Calculated properties

[HSE] Bi5 F7 O4 (Aea2): calculated direct gap Eg^dir = 4.42 eV
[HSE] Sr3Bi2Te2S4 (R-3m): calculated direct gap Eg^dir = 1.56 eV
[HSE] PbThV2O8 (I-4m2): calculated direct gap Eg^dir = 3.93 eV, calculated energy gap including spin-orbit interaction = 3.37 eV
[HSE] Gd2 O4 Sr1 (Pnma): calculated direct gap Eg^dir = 5.10 eV, calculated density = 7.28 g cm⁻³, decomposition energy ΔEd (compound minus competing phases) = 15 meV/atom
[HSE] O20 Sn3 Ti7 (Cmmm): calculated direct gap Eg^dir = 3.30 eV, calculated energy gap including spin-orbit interaction = 3.30 eV
[r²SCAN] Ce1 N2 Sr1 (R-3m): calculated direct gap Eg^dir = 1.53 eV
[HSE] Ca2 P2 Zn1 (Cmc21): calculated direct gap Eg^dir = 2.01 eV
[HSE] boron antimonide (F-43m): calculated direct gap Eg^dir = 3.46 eV
[HSE] O2 Rb2 Sn1 (P-1): calculated direct gap Eg^dir = 2.26 eV
[HSE] Li7 O6 Ta1 (P1): calculated direct gap Eg^dir = 6.35 eV
[HSE] NaGdO2 (I41/amd): calculated direct gap Eg^dir = 5.44 eV, calculated energy gap including spin-orbit interaction = 5.36 eV
[HSE] Ba5Ta4O15 (P-3m1): calculated direct gap Eg^dir = 4.67 eV, calculated density = 7.96 g cm⁻³, decomposition energy ΔEd (compound minus competing phases) = -22 meV/atom